With r2SCAN, we obtain for VMn₂As (Fm3̄m, no. 225) a fractional change in magnetic moment per fractional change in volume of 1.21 and a modulus of hydrostatic compression of 59.7 GPa. With r2SCAN, we obtain for ScHf₃Zn₈ (P3m1, no. 156) a fractional change in magnetic moment per fractional change in volume of 0.49 and a modulus of hydrostatic compression of 113 GPa. Calculations on NiPd₄Zn (P4/mmm, no. 123) with r2SCAN yield a fractional change in magnetic moment per fractional change in volume of 0.35 and a modulus of hydrostatic compression of 175 GPa. With r2SCAN, we obtain for Fe2SnP (Pmmn) a fractional change in magnetic moment per fractional change in volume of 2.04 and a modulus of hydrostatic compression of 91.1 GPa. With r2SCAN, we obtain for VMn₂Al₅ (I4/mmm, no. 139) a fractional change in magnetic moment per fractional change in volume of 2.15 and a modulus of hydrostatic compression of 109 GPa. With r²SCAN+rVV10, we obtain for CaBiF₆ (C2/m, no. 12) a fractional change in magnetic moment per fractional change in volume of 0.12 and a modulus of hydrostatic compression of 24.9 GPa. With r2SCAN, we obtain for Ag₆AlF₁₂ (R3̄, no. 148) a fractional change in magnetic moment per fractional change in volume of 0.05 and a modulus of hydrostatic compression of 64.6 GPa. With r2SCAN, we obtain for ScTi₂Zn₃ (P4/mmm, no. 123) a fractional change in magnetic moment per fractional change in volume of 1.70 and a modulus of hydrostatic compression of 103 GPa. With r2SCAN, we obtain for TaCrRh6 (P4/mmm) a fractional change in magnetic moment per fractional change in volume of 1.36 and a modulus of hydrostatic compression of 257 GPa. With r²SCAN+rVV10, we obtain for CoCrSe2 (Pmm2) a fractional change in magnetic moment per fractional change in volume of 0.35 and a modulus of hydrostatic compression of 25.8 GPa. Calculations on Sc₂Zr₃N₄ (P3̄m1, no. 164) with r2SCAN yield a fractional change in magnetic moment per fractional change in volume of -0.26 and a modulus of hydrostatic compression of 198 GPa. Calculations on Sr₂CaBiO₆ (P2₁/c, no. 14) with r2SCAN yield a fractional change in magnetic moment per fractional change in volume of 0.17 and a modulus of hydrostatic compression of 102 GPa.